Calculated properties

[DFT-r2SCAN] Ba₈MgAu₄ in C2/m: ωp = 1.63 eV, root-mean-square Fermi velocity = 2.33 ×10⁵ m/s, electrical resistivity times electron MFP = 46.9 ×10⁻¹⁶ Ω m², minimum plasma frequency = 1.42 eV, maximum plasma energy ħω_p = 1.76 eV, ρ0λ along the best axis = 41.2 ×10⁻¹⁶ Ω m²
[DFT-r2SCAN] Ba₂Ag₂Ga in C2/m: ωp = 2.01 eV, root-mean-square Fermi velocity = 2.93 ×10⁵ m/s, electrical resistivity times electron MFP = 39.6 ×10⁻¹⁶ Ω m², minimum plasma frequency = 1.35 eV, maximum plasma energy ħω_p = 2.44 eV, ρ0λ along the best axis = 29.3 ×10⁻¹⁶ Ω m²
[DFT-r2SCAN] CuSF in P-1: ωp = 2.70 eV, root-mean-square Fermi velocity = 4.05 ×10⁵ m/s, electrical resistivity times electron MFP = 29.7 ×10⁻¹⁶ Ω m², minimum plasma frequency = 1.44 eV, maximum plasma energy ħω_p = 3.35 eV, ρ0λ along the best axis = 20.2 ×10⁻¹⁶ Ω m²
[DFT-r2SCAN] Rh2NiSn in Fm-3m: ωp = 1.69 eV, root-mean-square Fermi velocity = 1.83 ×10⁵ m/s, electrical resistivity times electron MFP = 38.1 ×10⁻¹⁶ Ω m²
[DFT-r2SCAN] ordered Ba₀.₂₅Sr₀.₂₅Ca₀.₅ in Cm: ωp = 1.06 eV, root-mean-square Fermi velocity = 2.06 ×10⁵ m/s, electrical resistivity times electron MFP = 97.7 ×10⁻¹⁶ Ω m², minimum plasma frequency = 0.86 eV, maximum plasma energy ħω_p = 1.24 eV, ρ0λ along the best axis = 71.7 ×10⁻¹⁶ Ω m²
[r²SCAN+rVV10] YScC in P3m1: ωp = 1.42 eV, root-mean-square Fermi velocity = 1.76 ×10⁵ m/s, electrical resistivity times electron MFP = 45.2 ×10⁻¹⁶ Ω m², minimum plasma frequency = 0.97 eV, maximum plasma energy ħω_p = 1.60 eV, ρ0λ along the best axis = 35.7 ×10⁻¹⁶ Ω m²
[r²SCAN+rVV10] Cs3O in P63/mcm: ωp = 1.35 eV, root-mean-square Fermi velocity = 3.77 ×10⁵ m/s, electrical resistivity times electron MFP = 108 ×10⁻¹⁶ Ω m², minimum plasma frequency = 0.74 eV, maximum plasma energy ħω_p = 2.09 eV, ρ0λ along the best axis = 48.0 ×10⁻¹⁶ Ω m²
[DFT-r2SCAN] Zr₅TiNi₆ in C2/m: ωp = 2.73 eV, root-mean-square Fermi velocity = 2.47 ×10⁵ m/s, electrical resistivity times electron MFP = 18.2 ×10⁻¹⁶ Ω m², minimum plasma frequency = 2.19 eV, maximum plasma energy ħω_p = 3.00 eV, ρ0λ along the best axis = 15.2 ×10⁻¹⁶ Ω m²
[DFT-r2SCAN] Ba5Zn4 in C2/m: ωp = 0.80 eV, root-mean-square Fermi velocity = 1.69 ×10⁵ m/s, electrical resistivity times electron MFP = 139 ×10⁻¹⁶ Ω m², minimum plasma frequency = 0.78 eV, maximum plasma energy ħω_p = 0.81 eV, ρ0λ along the best axis = 134 ×10⁻¹⁶ Ω m²
[DFT-r2SCAN] LaCePd₆ in P4/mmm: ωp = 2.84 eV, root-mean-square Fermi velocity = 3.18 ×10⁵ m/s, electrical resistivity times electron MFP = 27.7 ×10⁻¹⁶ Ω m², minimum plasma frequency = 2.54 eV
[DFT-r2SCAN] CaLa2Co in R3m: ωp = 1.99 eV, root-mean-square Fermi velocity = 2.52 ×10⁵ m/s, electrical resistivity times electron MFP = 35.5 ×10⁻¹⁶ Ω m², minimum plasma frequency = 1.84 eV, maximum plasma energy ħω_p = 2.06 eV, ρ0λ along the best axis = 34.9 ×10⁻¹⁶ Ω m²
[DFT-r2SCAN] Y₈PtAg₂ in C2/m: ωp = 1.51 eV, root-mean-square Fermi velocity = 1.93 ×10⁵ m/s, electrical resistivity times electron MFP = 44.1 ×10⁻¹⁶ Ω m², minimum plasma frequency = 1.24 eV, maximum plasma energy ħω_p = 1.71 eV, ρ0λ along the best axis = 32.1 ×10⁻¹⁶ Ω m²
[DFT-r2SCAN] BaCa2Ag in P4/mmm: ωp = 2.79 eV, root-mean-square Fermi velocity = 4.97 ×10⁵ m/s, electrical resistivity times electron MFP = 37.7 ×10⁻¹⁶ Ω m², minimum plasma frequency = 0.81 eV, maximum plasma energy ħω_p = 3.37 eV, ρ0λ along the best axis = 26.8 ×10⁻¹⁶ Ω m²
[DFT-r2SCAN] Tb₂Co₇B₃ in P6/mmm: ωp = 2.11 eV, root-mean-square Fermi velocity = 2.27 ×10⁵ m/s, electrical resistivity times electron MFP = 28.6 ×10⁻¹⁶ Ω m², minimum plasma frequency = 1.84 eV, maximum plasma energy ħω_p = 2.57 eV, ρ0λ along the best axis = 24.7 ×10⁻¹⁶ Ω m²
[DFT-r2SCAN] ordered Sr₁.₅Ca₀.₅Au in C2/m: ωp = 2.33 eV, root-mean-square Fermi velocity = 3.33 ×10⁵ m/s, electrical resistivity times electron MFP = 32.8 ×10⁻¹⁶ Ω m², minimum plasma frequency = 2.02 eV, maximum plasma energy ħω_p = 2.48 eV, ρ0λ along the best axis = 29.0 ×10⁻¹⁶ Ω m²
[r²SCAN+U] Mn3In2O8 in P-1: ωp = 1.25 eV, root-mean-square Fermi velocity = 1.74 ×10⁵ m/s, electrical resistivity times electron MFP = 61.8 ×10⁻¹⁶ Ω m², minimum plasma frequency = 0.58 eV, maximum plasma energy ħω_p = 1.80 eV, ρ0λ along the best axis = 35.3 ×10⁻¹⁶ Ω m²